DFT results

r2SCAN+rVV10 gives Fe7Ge (C2/m) a largest atomic magnetic moment of 2.72 μB, a Js of 2.22 T, an absolute spin polarisation at the Fermi level of 17 % and a min(E_non-FM) − EFM of 156 meV per magnetic atom.